CuAl2 (I4/mcm), Ti_Al-O_i pair, θ phase structure, 96-site supercell, 3.68 Å apart, sharing 1 host neighbour, O beside 4 Al / PBEsol on rescaled r²SCAN geometries (remark: not checked against measurements; the interaction reaches far, so further shells and periodic images may matter) / pair binding energy (positive when binding is favorable): 0.044 eV
single Sb atom on freestanding graphene with a divacancy whose 4 edge carbons each bind a single H / RPBE on r²SCAN+rVV10 geometries (remark: the same calculation in r2SCAN+rVV10 missed its lab check) / binding strength at the deepest site, measured from the isolated atom (positive if bound): -0.19 eV / energy of the transition state for crossing the sheet, with the free atom as zero: 2.95 eV / ΔE_min (ref. adatom on pristine sheet): 0.11 eV / energy relative to an adatom on the pristine sheet at the transition state for passing through: 2.87 eV
one Co adatom on Stone-Wales-defective free-standing graphene / rev-vdW-DF2 on r²SCAN+rVV10 geometries (remark: the same calculation in r2SCAN+rVV10 missed its lab check) / binding strength at the deepest site, measured from the isolated atom (positive if bound): 1.71 eV / energy of the transition state for crossing the sheet, with the free atom as zero: 0.72 eV / ΔE_min (ref. adatom on pristine sheet): -0.93 eV / energy relative to an adatom on the pristine sheet at the transition state for passing through: 1.50 eV
single Ru atom on freestanding 1H-phase MoS2 monolayer with both S atoms removed from each of two neighbouring columns / r²SCAN+rVV10 (remark: this method missed its lab check) / binding strength at the deepest site, measured from the isolated atom (positive if bound): 5.06 eV / energy of the transition state for crossing the sheet, with the free atom as zero: -3.67 eV / energy change on moving one Ru atom from the bulk to its most stable site: 1.61 eV / energy of the penetration transition state referenced to bulk Ru: 3.01 eV / ΔE_min (ref. adatom on pristine sheet): -2.21 eV / energy relative to an adatom on the pristine sheet at the transition state for passing through: -0.81 eV